DFT results

HfTa₂NbC₄ (No. 8), (001) biaxial strain, ε = -1.5% by PET-MAD-S 1.6 (machine-learned potential) → E_strain 8.588 meV atom⁻¹, mean in-plane normal stress in the tension-positive convention -8.150 GPa